Computed values

bare m-HfO2(001) surface, surface Hf atom (bonded to 5 O, and to O of the adsorbate; 0.9 Å below the adsorbate-free surface's top heavy atom; one of 2 alike) beside reacted EtOH (split into C2H5O (on Hf) and H (on O)), coverage 0.95 per nm² by r2SCAN+rVV10 (remark: the surface is metastable, as it has a lower form; other products may be lower) → distance from Hf to its nearest bonded O neighbour 2.03 angstrom, maximum Hf–O bond length 2.23 angstrom, Hf–O bond length to the adsorbate 2.20 angstrom